{"compound": "clean Ru(0001)", "system": "reaction TiCl4 → TiCl3* + Cl*, 1.01 nm² periodic slab model", "method": "RPBE//r2SCAN+rVV10", "remark": "not checked against measurements; other bonds change too", "reaction energy to the adsorbed products, relative to the separated reactants [eV]": -1.07}
{"compound": "the reaction N(CH3)2* → CH3NCH2* + H* on Mo(111)", "method": "r2SCAN+rVV10//rev-vdW-DF2", "remark": "not checked against measurements", "reaction energy for separately adsorbed reactants and products [eV]": -0.33}
{"compound": "decomposition of surface-bound RhH(CO) to surface-bound Rh(CO) and hydrogen adatom on Rh(111)", "method": "RPBE//rev-vdW-DF2", "remark": "this method puts whole depositions too far uphill", "reaction energy for separately adsorbed reactants and products [eV]": -0.17}